Simulation summary

According to HSE06, Tb on Hf's site in Hf2N2Se (space group P63/mmc) (remark: 4f levels left out) has a (0/-1) charge transition level above the VBM of 0.01 eV and a (0/-1) charge transition level below the CBM of 1.46 eV.
According to r2SCAN+rVV10 with HSE06 band edges, a Br substitutional on Se (BrSe) in β-InSe has a (+1/0) charge transition level above the VBM of 1.18 eV and a (+1/0) charge transition level below the CBM of 0.02 eV.